Calculated properties

At the PET-OMat-S (machine-learned potential) level, VMnFeSn [F-43m, cubic] (at the lattice parameters of TaMnFeSn) (remark: without LO-TO splitting) shows a highest phonon wavenumber at q = 0 (without LO–TO splitting) of 224 cm^-1.